Computed values

tetragonal Al2 Mg1 Pt9 [P4/mmm], neutral Mg_Pt center (site 2 of 4), 48-atom cell, from the pure elements / r2SCAN+SOC (remark: doubtful: it includes the strain energy of another functional's geometry) / formation enthalpy -1.00 eV
tetragonal Ag3 Cu2 Ni1 Sn2 [P-4m2] / DFT-PBEsol / D(E) averaged from about 0.4 eV below to about 0.4 eV above EF 0.333 states/eV per atom
orthorhombic In1 N1 Sc2(001) surface [Cmcm], 9.0 Å film / MS1 / D(E) averaged from about 0.2 eV below to about 0.2 eV above EF 0.542 states/eV per atom
monoclinic Ce1 Ir1 O6 Sr2(010) surface [P2_1/c], 5.8 Å film / DFT-r2SCAN / maximum site-projected spin moment 0.452 μB